Simulation summary

crystal, symmetry, case, method, remark, result
SiH2Cl2 adsorbed on Co/Si-terminated CoSi(100) precovered with 20.5 Co per nm², -, 1.17 nm² cell, rev-vdW-DF2, it may split as it lands, sum of net atomic Bader charges over the adsorbate -0.01 e; adsorption-induced work function shift Δφ -0.83 eV; harmonic ν_max of the adsorbate 2214 1/cm
MoO2Cl2* → MoO2Cl* + Cl* on Mo(321), -, -, harmonic transition-state theory on rev-vdW-DF2, "this method missed its lab check on barriers; it probably has a faster way to split; no saddle, as the path falls straight to the products", "log₁₀ of the forward rate constant k_f (s⁻¹) at 200 °C 11.0; log₁₀ of the forward rate constant k_f (s⁻¹) at 300 °C 11.3; log₁₀ of the forward rate constant k_f (s⁻¹) at 400 °C 11.6; log10 of the reverse reaction rate per site in s⁻¹ at unit coverages and 300 °C 5.2; log10 γ at 300 °C, γ = reaction probability per gas-surface collision 0.0"
fcc metallic rhodium, -, "complex of substitutional vanadium and a single vacancy, most stable configuration on the diffusion path", r2SCAN, a rival form or path lies close; the same calculation in PBEsol missed its lab check, lowest principal elastic dipole moment (positive sign: defect expands the lattice) -10.4 eV; intermediate principal elastic dipole component (sign convention: positive = expansive) -10.4 eV; largest eigenvalue of the defect force-dipole tensor (positive when the defect expands the lattice) -9.9 eV
InPdSr, #62, "r²SCAN meta-GGA geometry, axes labelled c, a, b from longest to shortest", PBEsol, -, average Fermi velocity 5.55 ×10⁵ m/s
isolated system of one neutral manganese atom and one neutral tellurium atom, -, "lowest state identified, spin-unrestricted SCF", scalar-relativistic r2SCAN, -, number of excess majority-spin electrons at a distance of 1.4 Å 5; number of excess majority-spin electrons at a distance of 1.5 Å 5; number of excess majority-spin electrons at a distance of 1.6 Å 5; number of excess majority-spin electrons at a distance of 1.8 Å 5; number of excess majority-spin electrons at a distance of 2 Å 5; number of excess majority-spin electrons at a distance of 2.2 Å 5
"first transition state in the aqueous cleavage of the In-O bond of In(OH)2(H2O)-OSn(OH)3 (a cluster model of an oxide of In, Ga, Zn or Sn, such as IGZO or ITO) by H2O2 (keeping its O-O bond)", -, "3 further explicit waters, etchant at 1 mol/L, a path on which the metal first binds the new group; at this point: In-O forms", B3LYP-D4/C-PCM, -, "d(In–O) for the bond to the leaving group 2.150 Å; modulus of the imaginary frequency ω_i 84 1/cm; r(In–O, forming) 2.884 Å; angle of the bond being formed to the leaving-group bond 74 degrees"
the gas-phase dissociation MoCl4(NEtMe)⁺ → MoCl3(NEtMe)⁺ + Cl, -, -, ωB97M-V//ωB97X-D3(BJ), not checked against measurements; the ion is at best metastable, fragmentation energy at 0 K 1.30 eV
transition state of the gas-phase reaction Si(CH3)2(N(CH3)2)2 + cyclo[NHSiH2NHSiH2] → Si(CH3)2(N(CH3)2)(cyclo[NSiH2NHSiH2]) + HN(CH3)2, -, singlet path; second reactant: a molecular model of a silazane ring of two Si; surface modeled: silicon nitride, ωB97X-D3(BJ), -, length of the developing hydrogen–nitrogen bond 1.07 Å; MBO of the forming H–N bond 0.78